Computed values

Formula & Symmetry & Theory & Remark & E$_{f}$ [eV/atom] \\
\hline
monoclinic In$_{4}$BAs$_{3}$Sb$_{2}$ & No. 8 & HSE06 & - & -0.1 \\
rhombohedral KTlI$_{2}$ & No. 160 & PET-MAD-S 1.6 (machine-learned potential) & - & -1.3 \\
In3AlP4 & R3m & LDA & doubtful: it includes the strain energy of another functional's geometry & -0.3 \\
monoclinic Y$_{5}$ScSe$_{3}$S$_{3}$ & No. 8 & GGA-PBEsol & - & -2.0 \\
tetragonal Ti$_{5}$Ir & No. 123 & LDA & doubtful: it includes the strain energy of another functional's geometry & -0.3 \\
full-Heusler ScPd$_{2}$Sn & - & PET-OMAD-S (machine-learned potential) & - & -0.9 \\
hexagonal ZrPdP & No. 189 & r²SCAN & - & -1.1 \\
tetragonal Cu$_{2}$La$_{2}$Sb$_{2}$N & No. 139 & PET-OMAD-S (machine-learned potential) & - & -0.6 \\
hexagonal LiHf$_{4}$InC$_{2}$ & No. 187 & GGA-PBEsol & - & -0.6 \\
orthorhombic MgCaO$_{2}$ & No. 59 & r²SCAN & - & -3.0 \\
tetragonal Zn$_{2}$SiGeSb$_{4}$ & No. 82 & MS-PBEl & - & 0.0 \\
trigonal Ti$_{2}$AgAl$_{3}$ & No. 156 & MS0 & - & -0.2 \\
tetragonal Au$_{2}$AgZn & No. 123 & r²SCAN & - & -0.2 \\
InGaSTe & P-3m1 & rVV10 & - & -0.4 \\
WPdNi2Ge2 & P4mm & GGA-PBEsol & - & -0.2 \\
tetragonal MgNb$_{2}$Rh$_{3}$ & No. 123 & optB88-vdW & doubtful: it includes the strain energy of another functional's geometry & -0.5 \\
Y2Ag5PtP2 & Fmm2 & r²SCAN & - & -0.5 \\
rhombohedral Cs$_{3}$Rb$_{2}$AgSb$_{2}$ & No. 166 & GGA-PBEsol & - & -0.4 \\
Zr3SiS & Cmcm & HSE06 & - & -1.2 \\
orthorhombic Hf$_{2}$Zn$_{2}$Sn & No. 65 & PET-OMat-S (machine-learned potential) & - & -0.2 \\
Lu2BiSbO8 & C2 & SevenNet-l3i5 (machine-learned potential) & - & -2.2 \\
orthorhombic TaNb$_{2}$Co$_{6}$Ga$_{3}$ & No. 71 & MACE-MPA-0 (machine-learned potential) & - & -0.3 \\
orthorhombic PbCu$_{2}$O$_{3}$ & No. 65 & HSE06 & - & -0.5 \\
cubic Pd$_{2}$AgSn & No. 225 & GGA-PBEsol & - & -0.4 \\